Simulation summary

MgAu$_{7}$ (space group Fm$\bar{3}$m) by r2SCAN meta-GGA => spectral position of the reflectivity minimum 510 nm, dip reflectance 43 %
laurionite-type Pb(OH)I by r2SCAN meta-GGA => b-axis electron effective mass 0.38 m0, m$_{e}$* along a 0.63 m0, electron effective mass m$_{e}$* along the c direction 2.8 m0
Li$_{5}$AmO$_{5}$ (space group C2/m) by r2SCAN meta-GGA => E above hull 11 meV/atom, cohesive energy E$_{c}$ 4.47 eV atom⁻¹, ρ 5.01 g/cm³, formation energy with SOC -2.311 eV atom⁻¹
BaCoZnP (space group P4/nmm) by r2SCAN + spin-orbit coupling => MAE per unit volume -0.16 MJ/m³, magnetic anisotropy ΔE -0.085 meV per magnetic atom, total spin magnetisation (μ₀M_spin) 0.07 T
Rb$_{3}$AuBr$_{6}$ (space group Immm) by r2SCAN+rVV10 => b-axis electron effective mass 0.77 m0, m$_{e}$* along a 1.6 m0, electron effective mass m$_{e}$* along the c direction 20 m0
GaGe$_{2}$Bi (space group I$\bar{4}$2d) by r2SCAN+rVV10 => imaginary part of the interband dielectric function at 0.5 eV 2.3, imaginary part of the interband dielectric function at 0.75 eV 7.3, imaginary part of the interband dielectric function at 1 eV 27, imaginary part of the interband dielectric function at 1.25 eV 26, imaginary part of the interband dielectric function at 1.5 eV 21, imaginary part of the interband dielectric function at 2 eV 14
CuAsSe$_{2}$ (space group Cm) by r2SCAN+rVV10 => (ρλ)_max (worst transport axis) 653 ×10⁻¹⁶ Ω m²
RaMnBi$_{2}$ (space group I4/mmm) by r2SCAN+rVV10 => magnitude of the Mn spin magnetic moment with spin-orbit coupling 4.31 μB
LiNbO3-type MgSnO$_{3}$ by r2SCAN meta-GGA => main component V$_{zz}$ of the EFG tensor at O 7.82 ×10²¹ V/m², EFG asymmetry parameter η at the O site 0.36, magnitude of the O quadrupole coupling constant 4.84 MHz, highest nuclear quadrupole resonance frequency of oxygen 1.42 MHz
Ca$_{6}$PtAs$_{2}$ (space group P$\bar{6}$2m) by r2SCAN+rVV10 => occupation n_5d per Pt atom 9.5, platinum 5d band centre (filled states only, Fermi level at zero) -2.96 eV, occupation n_4s per As atom 1.8, arsenic 4s band centre (filled states only, Fermi level at zero) -10.70 eV, occupation n_4p per As atom 5.0, arsenic 4p band centre (filled states only, Fermi level at zero) -2.66 eV
Ni$_{2}$PdCu (space group P4/mmm) by r2SCAN meta-GGA => occupation n_3d per Ni atom 8.8, nickel 3d band centre (filled states only, Fermi level at zero) -1.74 eV, occupation n_4d per Pd atom 9.4, palladium 4d band centre (filled states only, Fermi level at zero) -3.44 eV, occupation n_3d per Cu atom 9.7, copper 3d band centre (filled states only, Fermi level at zero) -2.70 eV
LuPO4 (space group I41/a) by r2SCAN meta-GGA => energy spacing of the two uppermost valence bands 0.00 eV
Tm6UO12 (space group R-3) by r2SCAN meta-GGA => B/G 2.38, speed of sound (longitudinal) 5.11 km s⁻¹, S-wave velocity V$_{S}$ 2.65 km s⁻¹, mean sound speed 2.97 km s⁻¹, T$_{D}$ 372 K, κ$_{ph}$,min 1.0 W m-1 K-1
Hf$_{2}$TiNbN (space group P4/mmm) by r2SCAN meta-GGA => NN Ti–N separation 2.04 angstrom, NN Hf–N separation 2.25 angstrom, NN Hf–Nb separation 3.04 angstrom
ThTe3 (space group Cmcm) by r2SCAN+rVV10 => valence band DOS mass 1.2 m0, effective density of states in the valence band at 300 K 3.4e+19 cm^-3, energy spacing of the two uppermost valence bands 0.25 eV
Sc$_{2}$Pt$_{3}$In$_{5}$ (space group Cmc2$_{1}$) by r2SCAN meta-GGA => theoretical E$_{g}$ 0.00 eV
CaBiRh$_{2}$O$_{6}$ (space group R3) by r2SCAN meta-GGA => magnitude of the Bi quadrupole coupling constant 49.9 MHz, highest nuclear quadrupole resonance frequency of bismuth 8.31 MHz
Na$_{2}$SrCeCl$_{8}$ (space group P2/m) by HSE06 hybrid DFT => theoretical E$_{g}$ 2.08 eV
ordered TlI$_{0.2}$Br$_{0.8}$ (space group I4/mmm) by r2SCAN+rVV10 => theoretical E$_{g}$^dir 1.89 eV, theoretical E$_{g}$^SOC 1.62 eV
V$_{2}$Co$_{3}$Ru (space group Cmmm) by r2SCAN meta-GGA => (ρλ)_max (worst transport axis) 16.7 ×10⁻¹⁶ Ω m²
Mg$_{4}$Au$_{5}$Ge (space group P4/mmm) by r2SCAN meta-GGA => average QTAIM atomic volume of Mg 5.7 Å3, average QTAIM atomic volume of Au 27.4 Å3, average QTAIM atomic volume of Ge 16.4 Å3
Ti$_{3}$Fe$_{8}$Pt (space group P3m1) by r2SCAN meta-GGA => density of electronic states at ε$_{F}$ 0.74 per eV per atom
TaMnCoRu (space group F$\bar{4}$3m) by r2SCAN meta-GGA => site-projected magnetic moment of Ta -0.16 μB, site-projected magnetic moment of Mn 3.71 μB, site-projected magnetic moment of Co 1.34 μB, site-projected magnetic moment of Ru 0.36 μB
La6P2N (space group P21/c) by r2SCAN+rVV10 => heat of formation -1.13 eV atom⁻¹